Simulation summary

| Formula | Symmetry | Theory | Result |
|---|---|---|---|
| Al2ZnZr2 | C2/m, No. 12 | DFT-r2SCAN | resistivity–mean free path product along the worst axis 32.9 ×10⁻¹⁶ Ω m² |
| GaMgRhZr | F-43m, No. 216 | DFT-r2SCAN | bare conduction-electron plasma energy Ep 3.78 eV; lowest plasmon energy ħω_pl 13.92 eV; solar absorptance of an opaque sample 44 %; daylight transmission at 10 nm thickness 28 %; mean imaginary part of the interband dielectric function from 800 to 2500 nm 39 |